Simulation summary

β-Si$_3$N$_4$(0001) surface with 6.0 NH$_2$ and 6.0 NH groups per nm², C atom (in C6H14O3V; bonded to 3 H and C; one of 4 alike) of the adsorbed product of the step N-H* + VO(OiPr)3 → N-VO(OiPr)2* + iPrOH, coverage = 0.67/nm2 by PBEsol ΔSCF on r2SCAN+rVV10 geometries (remark: its lab check passed, but had no case like this; the product may have lower forms) => C 1s core ionization energy (relative to the vacuum level of the surface with no adsorbate, calibrated using one experimental peak) 289.23 eV
bare amorphous Al2O3, C atom (in C2H5S; bonded to 2 H, C and S) of reacted EtSH (split into C2H5S (on Al) and H (on O)), coverage 0.90 per nm² by r2SCAN ΔSCF on r2SCAN+rVV10 geometries (remark: its lab check passed, but had no case like this; one small patch, and a learned potential made the glass; other products may be lower) => C 1s core ionization energy (relative to the vacuum level of the surface with no adsorbate, calibrated using one experimental peak) 290.34 eV
clean ($\bar{1}$11) face of HfO$_2$ in the monoclinic phase, C atom (in C4H10N; bonded to 3 H and C; one of 2 alike) of the adsorbed product of the step SiH2(NEt2)2 → SiH2(NEt2)* + NEt2*, coverage = 0.76/nm2 by r2SCAN ΔSCF on r2SCAN+rVV10 geometries (remark: its lab check passed, but had no case like this; the product may have lower forms) => C 1s core ionization energy (relative to the vacuum level of the surface with no adsorbate, calibrated using one experimental peak) 289.45 eV
silanol-terminated SiO$_2$ (α-cristobalite, (101) face) with 4.9 single ≡Si–OH sites per nm², C atom (in C5H15N2O3Sn; bonded to 3 H and N; one of 4 alike) of the adsorbed product of the step O-SnMe(NMe2)2* + O3 → O-Sn(NMe2)2(OOOMe)* (earlier: SnMe(NMe2)3 binds at O-H and loses NMe2 as HNMe2), coverage = 0.61/nm2 by r2SCAN ΔSCF on r2SCAN+rVV10 geometries (remark: its lab check passed, but had no case like this; the product may have lower forms) => C 1s core ionization energy (relative to the vacuum level of the surface with no adsorbate, calibrated using one experimental peak) 291.41 eV